According to PBEsol+D3(BJ), BaSrMgAs2 (Cm) (remark: doubtful: it includes the strain energy of another functional's geometry) has a ΔE_mix vs. Cmc21 Ba2MgAs2 and Cmc21 Sr2MgAs2 of 8.714 meV atom⁻¹.